First-principles data

We ran harmonic transition-state theory on RPBE//rev-vdW-DF2 on the RuO(CH2CHCHCH2)* fragmentation step giving RuO* + CH2CHCHCH2* on an Ru(10-15) slab and found that its log10 of the backward rate constant in s⁻¹ (300 °C, per site at unit coverages) is 5.3. When an O atom (bonded to 4 Zn; 3.72 Å from the defect) at an O vacancy (charge +2; the missing O was bonded to 3 Ga; nearest metals Ga at 1.8 Å, Ga at 1.8 Å, Ga at 2.3 Å, Zn at 3.3 Å and Zn at 3.4 Å) in a-GaZnO (Ga:Zn = 1:1) is calculated with LAK on r²SCAN geometries (remark: such values missed their lab check; a learned potential made the glass; includes a lasting rearrangement of the glass), the quadrupole coupling C_Q of ¹⁷O is 2.81 MHz. We ran LAK on r²SCAN geometries on an O atom (bonded to 2 Ga and 1 Zn at 1.86 to 2.10 Å) in a-GaZnO (Ga:Zn = 1:2) (defect-free, quenched sample 6) (remark: such values missed their lab check; a learned potential made the glass) and found that its quadrupole coupling C_Q of ¹⁷O is 5.88 MHz. We ran r²SCAN+rVV10 on the reaction Si-H* + InMe2(dmp) → Si-InMe(dmp)* + CH4 (ligand exchange on a hydrogen-ended surface; dmp = 3-dimethylaminopropyl) on Si(100)-(2×1) with a monolayer of hydrogen (one H on every dimerized Si) (1.18 nm² cell) and found that its length of the new In-Si bond in the product is 2.62 Å.